First-principles data

Mg2Zr6CN7 (Fm-3m) by DFT (r2SCAN) → enthalpy of formation -1.70 eV/atom
Cd3Sn (R-3m) by DFT (r2SCAN) → enthalpy of formation 0.09 eV/atom